Simulation summary

We ran detailed balance with unit sticking on rev-vdW-DF2 on NH2CH2CH2NH2 adsorbed on Al/Ni-terminated NiAl(110) (remark: this method missed its lab check on binding energies) and found that its log10 of the desorption rate constant in s⁻¹ (200 °C) is 2.8, its log10 of the desorption rate constant in s⁻¹ (300 °C) is 5.4 and its log10 of the desorption rate constant in s⁻¹ (400 °C) is 7.2.

We ran HSE06 + Boltzmann transport with a constant mean free path on CoPtO2 in R-3m (r2SCAN structure) (remark: not checked against measurements) and found that its transverse orbital magnetoresistance Δρ/ρ (averaged over three axes, with field times mean free path at 100 T nm) is 0.18 %, its transverse orbital magnetoresistance Δρ/ρ (averaged over three axes, with field times mean free path at 1000 T nm) is 14 %, its longitudinal orbital magnetoresistance Δρ/ρ (averaged over three axes, with field times mean free path at 100 T nm) is 0.023 % and its longitudinal orbital magnetoresistance Δρ/ρ (averaged over three axes, with field times mean free path at 1000 T nm) is 0.69 %.

We ran HISS on Os on Si's site in α-quartz SiO2 in P3221 (net spin 0 μB at charge 0 and 1 μB at charge -1, in a metastable form at charge -1) (remark: the spin is unsure; a lower electronic state was found) and found that its mass-weighted displacement ΔQ between the charge states (0/-1) is 5.93 amu^½ Å and its largest displacement of an atom between the charge states (0/-1) is 0.55 Å.

We ran HSE06 hybrid DFT on the carbon–phosphorus complex (C_N–P_Si) in beta-Si3N4 (in its lowest form at each charge) (remark: the pair may not be bound; not checked against measurements) and found that its relaxation volume (charge -2, Fermi level at the valence band top) is 5.7 Å³, its relaxation volume (charge -2, Fermi level at the conduction band bottom) is 1.3 Å³, its slope of the formation energy with tensile biaxial strain in the (001) plane (charge -2, Fermi level at the valence band top) is -208 meV/%, its slope of the formation energy with tensile strain under uniaxial stress along [100] (charge -2, Fermi level at the valence band top, minimum over orientations) is -105 meV/% and its slope of the formation energy with tensile strain under uniaxial stress along [100] (charge -2, Fermi level at the valence band top, maximum over orientations) is 29 meV/%.